r²SCAN predicts that orthorhombic Sn$_8$C$_4$AsPSe$_2$ [Imm2] has a formation energy of 0.62 eV/atom.

PBEsol predicts that La2Ni3Pd2Au2 [Fmm2] has a formation energy of -0.52 eV/atom.

SevenNet-l3i5+D3(BJ) (machine-learned potential) gives AlGeLaO5 [C2/c] a formation energy of -2.78 eV/atom.

HSE06 gives orthorhombic YScAg$_4$ [Cmmm] (remark: doubtful: it includes the strain energy of another functional's geometry) a formation energy of -0.32 eV/atom.

HSE06 gives rhombohedral BaRh$_2$Zn [R-3m] a formation energy of -0.41 eV/atom.

HSE06 gives tetragonal Mg$_2$Zn$_3$S$_4$Se [I-4m2] a formation energy of -1.16 eV/atom.

r²SCAN predicts that breyite (CaSiO$_3$) [P-1] has a formation energy of -3.29 eV/atom. Experiment gives it a formation enthalpy of -1630 kJ/mol (wollastonite, 298 K, derived from reaction equilibria, phase equilibrium experiments).

PET-OMat-S (machine-learned potential) predicts that Fe3In4 [C2/m] has a formation energy of 0.12 eV/atom.

r²SCAN predicts that tetragonal Nb$_2$Au$_3$ [I4/mmm] has a formation energy of -0.15 eV/atom.

LDA predicts that Co7Cu3 [P3m1] (remark: doubtful: it includes the strain energy of another functional's geometry) has a formation energy of 0.05 eV/atom.

PBEsol predicts that rhombohedral ZnSiO$_3$ [R3m] has a formation energy of -2.05 eV/atom. As measured, ZnSiO3 (phase not stated) has a formation enthalpy of -2.612 eV/atom (298 K).

LDA gives monoclinic Ge$_5$Se$_3$S$_3$ [Cm] (remark: doubtful: it includes the strain energy of another functional's geometry) a formation energy of -0.28 eV/atom.

TM predicts that monoclinic KAg$_3$Te$_2$ [C2/m] (remark: doubtful: it includes the strain energy of another functional's geometry) has a formation energy of -0.36 eV/atom.

r2SCAN+D3(BJ) gives rhombohedral TiSn$_2$S$_6$ [R-3] a formation energy of -0.84 eV/atom.

PBEsol predicts that orthorhombic Sc$_2$Hf$_3$Zr$_3$N$_8$ [Fmmm] has a formation energy of -2.04 eV/atom.

r²SCAN gives monoclinic Mg$_2$Cd$_2$Zn$_2$Se$_5$S [C2] (remark: doubtful: it includes the strain energy of another functional's geometry) a formation energy of -1.03 eV/atom.

SevenNet-0 (machine-learned potential) gives tetragonal PbZnO$_2$ [P4mm] (remark: doubtful: it includes the strain energy of another functional's geometry) a formation energy of -1.11 eV/atom.

optB86b-vdW gives a 2D sheet of WMo2ReSe8 [Pm] (layer count 1) (remark: doubtful: it includes the strain energy of another functional's geometry) a formation energy of -0.41 eV/atom.

HSE06 predicts that a free-standing 2D crystal of monoclinic TaMoS$_3$Te [P2/m] (1 layer) (remark: doubtful: it includes the strain energy of another functional's geometry) has a formation energy of -0.85 eV/atom.

PBEsol predicts that hexagonal Sc$_2$Zn$_3$Al [P6$_3$/mmc] has a formation energy of -0.42 eV/atom.

PET-MAD-S 1.6 (machine-learned potential) gives monoclinic Pb$_3$GeSn$_8$S$_8$Te$_2$Se$_2$ [Cm] a formation energy of -0.43 eV/atom.

HSE06 predicts that orthorhombic In$_3$Se$_2$ [Fdd2] (remark: doubtful: it includes the strain energy of another functional's geometry) has a formation energy of -0.35 eV/atom.

optB88-vdW gives Co7Cu [R-3m] (remark: doubtful: it includes the strain energy of another functional's geometry) a formation energy of 0.04 eV/atom.

PET-OMat-S (machine-learned potential) gives rhombohedral Fe$_2$Co$_5$Pt [R3m] a formation energy of 0.05 eV/atom.